First-principles data

[HSE06 on r2SCAN geometries] amorphous InGaZnO4 (a-InGaZnO4), O atom (neighbours Zn at 1.91 Å (which has 4 O), Zn at 2.06 Å (5 O), In at 2.15 Å (5 O), In at 2.35 Å (6 O); 1.79 Å from the defect) at an O vacancy (charge +2; the missing O was bonded to 1 In, 1 Ga and 1 Zn; nearest metals In at 2.1 Å, Ga at 2.3 Å, Zn at 2.4 Å, In at 3.0 Å and In at 3.4 Å) (remark: such values missed their lab check; a learned potential made the glass): quadrupole coupling C_Q of ¹⁷O = 2.55 MHz, field-gradient asymmetry η = 0.73